Computed values

At the r2SCAN+rVV10 level, single K atom on freestanding pristine monolayer PtSe2 in the 1T phase (adatom at its adsorption site, supercell with 48 sheet atoms) (remark: the spin state depends on the k-mesh) shows a HOMO level, with the atom-side vacuum level as zero of -3.41 eV and a lowest unoccupied molecular orbital (LUMO) energy with respect to the vacuum on the atom's side of the sheet of -3.13 eV.
At the r2SCAN meta-GGA level, cleavage fracture on (100) planes in FeAl [Pm-3m, No. 221] (cleaved between atomic layers 1.42 Å apart, one surface Fe-terminated and the other Al-terminated) (remark: a lower, probably false magnetic state was set aside) shows a surface broken bond density D_b of 74.4 per nm² and a longitudinal stiffness coefficient C_nnnn along the plane normal n of 299 GPa.
According to transition-state theory on rev-vdW-DF2//r2SCAN+rVV10, tricarbonyl(trimethylenemethane)ruthenium adsorbed on a full inhibitor layer of CF3COOH (bound by CF3COOH + NH2* → C2O2F3* + NH3; 3.4 per nm²) on a-Si3N4 slab terminated by NH2 (4.3 nm⁻²) and NH (4.3 nm⁻²) (at a gas pressure of 10 Pa, in a 1.16 nm² simulation cell) (remark: not checked against measurements; one patch of a glass that a learned potential made; the slab has a lower form; with estimated vibrations) has a log10 of the equilibrium fractional coverage of the molecular (non-dissociated) precursor state at 250 °C, ignoring its reactions of -10.5.
According to r2SCAN+rVV10, perovskite SrTiO3 with 1 Ba for Sr in 4 formula units ((001) film clamped to the lattice of LaNiO3, space group Cmm2, pseudocubic axes a ≤ b) (remark: not checked against measurements; for one orientation of the dopants; omits the quantum motion that keeps real SrTiO3 non-polar; includes local shifts around the defects) has a site-averaged Ti polar displacement δ_a of 0.000 angstrom, an average polar shift of Ti in the b direction of 0.000 angstrom and an average c-axis polar displacement of titanium atoms of 0.185 angstrom.
At the a collision-limit estimate on r2SCAN-D4//PBE0-D3(BJ) level, the gas-phase reaction ZnBr → Zn + Br (remark: not checked against measurements) shows a log10(k∞,max/s⁻¹) at 200 °C of -6.4, a log10(k∞,max/s⁻¹) at 300 °C of -2.8 and a log10(k∞,max/s⁻¹) at 400 °C of -0.3.
According to CCSD(T)//PBE0-D3(BJ), the gas-phase reaction Zr(NHEt)(NMe2)3 → Zr(NMe2)3 + NHEt (remark: not checked against measurements) has a ΔH_diss(298 K) of the bond of 390.9 kJ/mol.
According to scalar-relativistic LDA, an isolated pair of neutral Li and Cl atoms (lowest electronic state found, relative to the separate atoms) (remark: not checked against measurements) has an interaction energy at a separation of 0.05 Å of 10453.5 eV, an interaction energy at a separation of 0.07 Å of 6679.2 eV, an interaction energy at a separation of 0.1 Å of 3982.3 eV, an interaction energy at a separation of 0.125 Å of 2807.9 eV, an interaction energy at a separation of 0.15 Å of 2082.7 eV and an interaction energy at a separation of 0.2 Å of 1275.6 eV.
According to r2SCAN+rVV10, the band of the skeletal bend at Hf bonded to seven O (mixed with the skeletal bend at Mo bonded to Cl and four O; 3 modes per cell) at the reacting site after the step O-H* + MoO2Cl2 → O-MoO2Cl* + HCl on hydroxylated monoclinic HfO2(-111), with 2.3 terminal OH and 2.3 bridging OH per nm² (1.3 nm² cell) (remark: such values missed their lab check in r2SCAN+rVV10; the product may have lower forms; less sure, as it couples to atoms that were held) has an ω_harm (lowest mode of the band) of 503 cm-1, a harmonic wavenumber of the highest mode in the band of 541 cm-1 and a vibrational wavenumber (harmonic, probing field normal to the surface) of 506 cm-1.
At the LAK on r2SCAN geometries level, an O atom (bonded to 3 Ga; 3.67 Å from the defect) at an O vacancy holding one H (charge -1; as H on metal; the missing O was bonded to 3 Ga; nearest metals Ga at 1.8 Å, Ga at 1.9 Å, Ga at 2.2 Å, Ga at 3.3 Å and Ga at 3.9 Å) in a-InGaO (In:Ga = 1:5) (remark: such values missed their lab check; a learned potential made the glass; metals trap two of the electrons, and in HSE06 such forms are almost never as stable as charge +1) shows a ¹⁷O NMR quadrupolar coupling parameter C_Q of 4.62 MHz.
According to r2SCAN+rVV10//rev-vdW-DF2, the reaction CH2CHCCH2* + O* → CH2CHCCH* + OH* on Ir(211) (remark: the same calculation in rev-vdW-DF2 missed its lab check; a much lower path may exist) has an activation energy relative to the separately adsorbed reactants of 1.74 eV.
At the r2SCAN molecular dynamics level, the recoil ejection of O from the surface of α-cristobalite SiO2(101) with 4.9 Cl per nm² (kick along the outward normal to the O atom, which has 2 O-Si bonds to the surface and lies 1.87 Å below the highest atom, 1.63 nm² cell at 0 K, one trajectory after a recoil of 11.28 eV) shows a height of the O atom above its initial position at 4.75 fs of 0.54 angstrom, a height of the O atom above its initial position at 10.37 fs of 1.06 angstrom, a height of the O atom above its initial position at 18.59 fs of 1.58 angstrom, a height of the O atom above its initial position at 28.8 fs of 2.01 angstrom, a height of the O atom above its initial position at 45.35 fs of 2.52 angstrom and a height of the O atom above its initial position at 66.35 fs of 3.02 angstrom.
According to r2SCAN meta-GGA, an In atom (with a share of the trapped electrons; neighbours O at 2.07, 2.09, 2.09 and 2.31 Å; nearest metal Ga at 2.79 Å; 1.86 Å from the defect) at an O vacancy (charge 0; the missing O was bonded to 3 In and 1 Ga; nearest metals Ga at 1.6 Å, In at 1.9 Å, In at 2.4 Å, In at 2.5 Å and In at 3.7 Å) in a-InGaO (In:Ga = 3:1) (remark: not checked against measurements; a learned potential made the glass; with the core hole its sign may differ) has an In 1s BE shift (initial state only) vs. mean In BE of the defect-free film of 0.18 eV and a defect-induced initial-state shift in the In 1s binding energy of the same atom of 0.24 eV.
At the r2SCAN meta-GGA level, an In atom (bonded to 4 O; 3.14 Å from the defect) at an O vacancy holding one H (charge -1; as H on metal; the missing O was bonded to 2 Ga and 1 Zn; nearest metals Ga at 1.4 Å, Ga at 1.4 Å, Zn at 1.9 Å, Ga at 3.8 Å and In at 3.8 Å) in amorphous InGaZnO4 with a low mass density of 5.24 g cm⁻³ (remark: not checked against measurements; a learned potential made the glass; metals trap two of the electrons, and in HSE06 such forms are almost never as stable as charge +1; without the cell's charged background, about 0.2 eV higher per unit of positive charge; with the core hole its sign may differ) shows an In 1s BE shift (initial state only) vs. mean In BE of the defect-free film of -0.08 eV and a defect-induced initial-state shift in the In 1s binding energy of the same atom of -0.06 eV.
According to PBEsol on r2SCAN+rVV10 geometries, perovskite-phase SrTiO3 (pseudomorphic (001) layer, equibiaxial strain -2%, crystal symmetry I4cm, pseudocubic axis convention a ≤ b) (remark: not checked against measurements) has an average a-axis dynamical effective charge of strontium of 2.50 e, a ⟨Z*_bb⟩ of Sr of 2.50 e, an average c-axis Born charge of strontium of 2.63 e, an average a-axis dynamical effective charge of titanium of 7.22 e, a ⟨Z*_bb⟩ of Ti of 7.22 e and an average c-axis Born charge of titanium of 6.15 e.
According to RPBE//rev-vdW-DF2, *CH2CCH → *CHCCH + *H over Mo(110) has an energy barrier for the surface reaction from the adsorbed initial state of 0.85 eV.
At the ωB97M-V/SMD//B3LYP-D4 level, the third intermediate in the aqueous cleavage of the Si-N bond of Si(NH2)3-NHSiH3 (a cluster model of silicon nitride) by water (helped by NH4⁺) (3 further explicit waters, etchant at 1 mol/L, associative path; at this point: adduct) shows a WBI of the Si–N bond to the leaving group of 0.71, an intrinsic atomic orbital partial charge on the central silicon atom of 1.73 e, an intrinsic atomic orbital (IAO) charge of the departing nitrogen of -1.20 e and a Wiberg bond index of the newly formed Si–O bond of 0.87.
According to r2SCAN-D4//PBE0-D3(BJ), gaseous CoCp(CO)(SMe2) (remark: a ground state's spin is unsure) has an energy of the triplet relative to the singlet of 55.4 kJ/mol.
According to r2SCAN meta-GGA, Rh [Fm-3m, No. 225] ((110) equi-biaxial tensile straining with free Poisson relaxation perpendicular to the plane) (remark: run without spin, though a magnetic state lies lower at the highest stress; past the first instability in r2SCAN) has a minimum acoustic tensor eigenvalue ρv² under 10% biaxial strain of 42.9 GPa and a minimum acoustic tensor eigenvalue ρv² under 12% biaxial strain of 25.7 GPa.
At the binary-encounter-Bethe (BEB) theory on Hartree-Fock orbitals with an ωB97M-V threshold level, gaseous Fe(CO)4(OH2) (name: aquatetracarbonyliron) (remark: not checked against measurements; its ionization threshold is unsure; Hartree-Fock's electronic state may differ from DFT's) shows a maximum total electron-impact ionization cross section of 15.5 Å² and an electron ionization (EI) cross-section peak energy of 103 eV.
At the harmonic transition-state theory on RPBE//rev-vdW-DF2 level, the reaction SiH2N(CH3)2* → SiHN(CH3)2* + H* on Si-terminated PtSi(011) (axes b < a < c) shows a log10 of the forward rate constant in s⁻¹ at 200 °C of 3.5, a log10 of the forward rate constant in s⁻¹ at 300 °C of 5.2, a log10 of the forward rate constant in s⁻¹ at 400 °C of 6.4 and a base-10 logarithm of the per-site reverse rate constant in s⁻¹ at 300 °C and unit coverages of 1.5.
According to a collision-limit estimate on ωB97M(2)//PBE0-D3(BJ), the gas-phase reaction SbH3 → SbH2 + H (remark: not checked against measurements) has a log10(k∞,max/s⁻¹) at 200 °C of -14.0, a log10(k∞,max/s⁻¹) at 300 °C of -8.6 and a log10(k∞,max/s⁻¹) at 400 °C of -4.9.
According to HSE06-D3(BJ)//r2SCAN+rVV10 with a ωB97M-V cluster correction, the etch step (*Si)SiF3 + H2O2(g) → *Si(OH) + SiF3(OH)(g) (H2O2 breaking the last Si-Si back bond; once the site has reacted with 2 HF) on Si(111) whose top-layer Si atoms each carry one H (A = 1.15 nm² per surface cell) (remark: not checked against measurements) has an E_ads before reaction (negative = bound) of -0.27 eV, a ΔE_r from isolated reactants to desorbed products of -5.26 eV, an energy of the adsorbed products relative to the separated reactants, before desorption of -5.70 eV and a desorption energy of the gaseous reaction product of 0.44 eV.
According to harmonic transition-state theory on rev-vdW-DF2, the reaction Co(tmeda)Cl* → Co(tmeda)* + Cl* on Co/Si-terminated CoSi(100) (tmeda: tetramethylethylenediamine) (remark: this method missed its lab check on barriers) has a log10 of the forward rate constant in s⁻¹ at 200 °C of 9.1, a log10 of the forward rate constant in s⁻¹ at 300 °C of 10.0, a log10 of the forward rate constant in s⁻¹ at 400 °C of 10.5 and a base-10 logarithm of the per-site reverse rate constant in s⁻¹ at 300 °C and unit coverages of 13.1.
At the HSE06 ΔSCF on r2SCAN+rVV10 geometries level, a Hf atom (in C8H25HfN4; bonded to 4 N, and to 2 O of the surface) of reacted Hf(NMe2)4 (turned into C8H25HfN4 (with H from the slab, on O and Ti)) on hydroxylated anatase TiO2(001) at a terminal OH coverage of 4.7 nm⁻² (surface concentration Γ = 0.78 nm⁻²) (remark: not checked against measurements; the real surface's full reconstruction is left out; other products may be lower; less sure for a transition metal in a compound) shows a Hf 4f7/2 core-level shift referenced to Hf bound to 4 N in gaseous TDMAH of 1.24 eV.